DFT results

RuSeS in Fdd2 was studied in r2SCAN + spin-orbit coupling, where its valence spin splitting equals 2 meV and its conduction spin splitting equals 2 meV.